Within r²SCANh, Bi8Ir7SbO32 in P1 is found to have a mass density of 9.98 g/cm^3 and an energy above the lowest-energy combination of other phases of 57 meV atom⁻¹.
Within r²SCAN+rVV10, zinc-blende GaSb in F-43m is found to have a ΔE for the lowest-energy site swap of two unlike atoms of 1.40 eV.
As measured, HfO2 (phase not stated) has a cohesive energy of 7.815 eV per atom (heats of formation). As measured, HfO2 (tetragonal, P42/nmc) has a density of 10.01 g/cm³ (theoretical density). tetragonal hafnium oxide was studied in r²SCAN+rVV10, where its mass density equals 10.61 g/cm^3, its energy above the lowest-energy combination of other phases equals 41 meV atom⁻¹ and its atomization energy per atom equals 7.95 eV per atom.
Hg2CdSeS2 in Cmc21 was studied in r²SCAN+rVV10, where its ΔH_f equals -0.38 eV per atom.